Simulation summary

vdW-DF2 gives Hf₂Zr₂C₂SO in P2/m a density of states N(E) averaged over approximately EF ± 0.4 eV of 0.288 states/eV per atom.

r2SCAN meta-GGA gives neutral antisite Ni on the P sublattice (10-fold site) in Ni₁₂P₅ in P1̄ (supercell size: 34 atoms) a density of states N(E) averaged over approximately EF ± 0.4 eV of 0.628 states/eV per atom.

r2SCAN+SOC predicts that Sb substituting for Sn (4-fold site) in MgIr2Sn2 in P2/c (1 in 12) has a density of states N(E) averaged over approximately EF ± 0.4 eV of 0.386 states/eV per atom.

HISS predicts that ScTiAg4 in P4/mmm has a density of states N(E) averaged over approximately EF ± 0.4 eV of 0.284 states/eV per atom, a spin polarisation near the Fermi level of -3.62 % and a largest single-site spin moment (m_max) of 1.052 μB.

r2SCAN+SOC gives In substituting for Sn in Sc4RuRh2Sn in R-3m (1 in 4) a density of states N(E) averaged over approximately EF ± 0.4 eV of 0.467 states/eV per atom.

r2SCAN meta-GGA predicts that a neutral missing Pd atom (site 1 of 2) in FePd₃ in I4/mmm (supercell size: 32 atoms) has a density of states N(E) averaged over approximately EF ± 0.4 eV of 0.655 states/eV per atom, a spin polarisation near the Fermi level of -40.08 %, a total magnetization of the cell of 33.43 μB and a largest single-site spin moment (m_max) of 3.484 μB.

optB88-vdW gives Hf2MoC2N in Imm2 a density of states N(E) averaged over approximately EF ± 0.4 eV of 0.359 states/eV per atom.

optB88-vdW predicts that neutral antisite Si on the Cu sublattice in La₂CuZnSi₂ in P6̄m2 (supercell size: 24 atoms) has a density of states N(E) averaged over approximately EF ± 0.4 eV of 0.576 states/eV per atom.

DFT-LDA gives Se substituting for Sb (next to 4 In and 2 Sb) in In2Ga3Sb5 in F222 (1 in 15) a density of states N(E) averaged over approximately EF ± 0.4 eV of 0.408 states/eV per atom.

HSE06 hybrid DFT predicts that a Ga dopant on a Sn site (site 1 of 2) in Ni₆AuIn₃Sn₂ in Pmm2 (1 of 4 replaced) has a density of states N(E) averaged over approximately EF ± 0.4 eV of 0.415 states/eV per atom.

r2SCAN meta-GGA predicts that an As dopant on a P site (5-fold site) in La₂Ir₂Pt₂P₃ in I4̄m2 (1 of 12 replaced) has a density of states N(E) averaged over approximately EF ± 0.4 eV of 0.357 states/eV per atom.

SG4 predicts that a neutral missing Ga atom in CrGa₄ in Im3̄m (supercell size: 25 atoms) has a density of states N(E) averaged over approximately EF ± 0.4 eV of 0.481 states/eV per atom.

GGA-PBEsol predicts that VIr₂Al₈ in Immm has a density of states N(E) averaged over approximately EF ± 0.4 eV of 0.228 states/eV per atom, a polycrystalline shear modulus in the Voigt-Reuss-Hill approximation of 96.53 GPa, a Hill-averaged Young's modulus of 237.8 GPa, a VRH Poisson's ratio of 0.232, a longitudinal wave velocity of the polycrystalline aggregate of 6.472 km s⁻¹ and a polycrystalline shear wave velocity of 3.824 km s⁻¹.

GGA-PBEsol gives Mn₃SiC in I4/mcm (remark: doubtful) a density of states N(E) averaged over approximately EF ± 0.4 eV of 0.683 states/eV per atom, a spin polarisation near the Fermi level of 3.79 % and a largest single-site spin moment (m_max) of 1.298 μB.

HSE06 hybrid DFT gives ordered ZrSe₀.₇₅S₀.₂₅ in I4mm a density of states N(E) averaged over approximately EF ± 0.4 eV of 0.401 states/eV per atom.

AM05 predicts that neutral antisite Zn on the In sublattice in ZrRhZnIn in F4̄3m (supercell size: 32 atoms) has a density of states N(E) averaged over approximately EF ± 0.4 eV of 0.473 states/eV per atom.

BEEF-vdW gives CdSn₇O₈ in P4mm a density of states N(E) averaged over approximately EF ± 0.4 eV of 0.136 states/eV per atom.

GGA-PBEsol gives an Ir dopant on a Co site (site 2 of 3) in Co₅Cu₂Al₇ in P4/mmm (20% Ir doping) (remark: doubtful: the cells may be in different spin or electronic states, so their differences needn't come from the stated change) a density of states N(E) averaged over approximately EF ± 0.4 eV of 0.390 states/eV per atom.

r2SCAN meta-GGA predicts that substitutional Pt in ε-elemental iron (1 of 36 replaced) has a density of states N(E) averaged over approximately EF ± 0.4 eV of 0.924 states/eV per atom, a spin polarisation near the Fermi level of -71.06 %, a total magnetization of the cell of 96.57 μB and a largest single-site spin moment (m_max) of 2.906 μB.

HSE06 hybrid DFT gives neutral C at an interstitial site in Pt₃Au in R3̄m (supercell size: 36 atoms) a density of states N(E) averaged over approximately EF ± 0.4 eV of 0.761 states/eV per atom.

GGA-PBEsol gives a neutral missing Pt atom in Pt₂Pd₅Al in Pbam (supercell size: 32 atoms) a density of states N(E) averaged over approximately EF ± 0.4 eV of 1.022 states/eV per atom.

mBEEF gives α-magnesium silver antimonide a density of states N(E) averaged over approximately EF ± 0.4 eV of 0.091 states/eV per atom.

BLYP predicts that a Sn dopant on an In site in Pd₃Cu₂In in C2/m (1 of 6 replaced) has a density of states N(E) averaged over approximately EF ± 0.4 eV of 0.294 states/eV per atom.

WC gives neutral antisite Mn on the Au sublattice (14-fold site) in Mn₂Au₃ in Fmmm (supercell size: 30 atoms) a density of states N(E) averaged over approximately EF ± 0.4 eV of 0.537 states/eV per atom, a spin polarisation near the Fermi level of -9.62 %, a total magnetization of the cell of 4.321 μB and a largest single-site spin moment (m_max) of 3.890 μB.